| Formula | Space group | System | measured | Method | Remark | Net magnetic moment [μB per atom] |
|---|---|---|---|---|---|---|
| V2Zn5Fe | No. 21 | on the lattice of V2AlZn5 | - | v2-sregTM | - | 0.2 |
| Ba2IrZnO6 | No. 225 | - | - | MS-B86bl | not the ground state | 0.3 |
| Cs2VI3F | Immm | - | - | HSE06 | - | 0.4 |
| ZrVBr6 | No. 162 | - | - | HSE06+D3(BJ) | - | 0.0 |
| Ni2MnCu | No. 15 | - | - | r2SCAN | not the ground state | 1.2 |
| Co2Ni2GePb | No. 99 | - | - | SOGGA | - | 0.2 |
| FeLa2TiO6 | No. 14 | - | - | r2SCAN | - | 0.4 |
| NiRhF6 | No. 148 | +1.2% biaxial strain in the (0001) plane | - | sX-LDA | - | 0.4 |
| erbium oxysulfide | No. 164 | - | - | r2SCAN | - | 1.2 |
| FeCo2AlC | No. 123 | +1% biaxial strain in the (100) plane | - | PBEsol | - | 0.2 |
| Mo2InGaO6 | No. 6 | - | - | BEEF-vdW | - | 0.4 |
| VAu3 | No. 221 | - | - | r2SCAN+rVV10 | - | 0.9 |
| TaAgCo4 | No. 216 | - | - | r2SCAN | - | 1.0 |
| manganese diselenide | No. 194 | - | MnSe2 (P-3m1): saturation moment per atom 1.3 μB (monolayer, film, approximate, MBE-grown on GaSe-seeded GaAs) | optB88-vdW | not the ground state | 0.6 |
| NiSc2S4 | C2/m | - | - | rVV10 | not the ground state | 0.0 |
| spinel Fe2PbO4 | - | - | - | PBEsol+SOC | not the ground state | 1.3 |
| Fe2CuAl3 | No. 123 | -1.5% uniaxial strain along [110] | - | WC | - | 0.0 |
| MnAgZnIn | No. 99 | -1.5% uniaxial strain along [110] | - | HSE06 | doubtful: it relaxed to a cell whose proportions differ from the given one's by over 8% | 1.0 |
| MgMnCu4Si2S8 | No. 6 | - | - | mBJ | - | 0.3 |
| Ba2MnTeO6 | No. 225 | -0.75% biaxial strain in the (001) plane | - | r2SCAN+rVV10 | not the ground state | 0.5 |
| V2Mn3Al | No. 65 | +0.8% uniaxial strain along [100] | - | PBEsol | doubtful | 0.3 |
| Cr2SiMoC4 | No. 156 | on the lattice of Ti2SiMoC4 | - | r2SCAN | - | 0.6 |
| La6IrO12 | No. 148 | +2.4% uniaxial strain along [0001] | - | r2SCANh | - | 0.2 |
| Ti2Ge2O7 | No. 12 | on the lattice of Ti2Si2O7 | - | LDA | - | 0.2 |